Calculations on As1 Mg1 P1 Sn1 in Cc, no. 9 with r2SCAN meta-GGA yield a mass per unit volume of 3.93 g/cm³, a ΔE vs. competing phases of 2 meV per atom and a cohesive energy (E_coh) of 3.22 eV/atom.